Computed values

* LiAg3H4F8 in R-3m: SevenNet-l3i5 (machine-learned potential) B_0 36 GPa